{"formula": "orthorhombic Sr₂CaPt", "sg": "Cmcm", "xc": "r²SCAN+rVV10", "interband ε2 (3 eV)": 3.9, "interband ε2 (5 eV)": 3.7}
{"formula": "trigonal BiRuSbO₆", "sg": "P3̄1c", "xc": "r2SCAN", "largest spin moment within a sphere [μB]": 1.13}
{"formula": "rhombohedral AgNi₆S₈", "sg": "R3̄", "xc": "r2SCAN", "formation energy [eV per atom]": -0.36}
{"formula": "monoclinic VPS₄", "sg": "C2/m", "xc": "r²SCAN+rVV10 shifted to the HSE06 gap", "refractive index at long wavelengths": 3.87, "electronic permittivity": 15.0, "refractive index at 589 nm": 3.67, "birefringence at long wavelengths": 1.775, "birefringence at 589 nm": 2.082, "onset of direct absorption at 1 per μm [eV]": 0.89}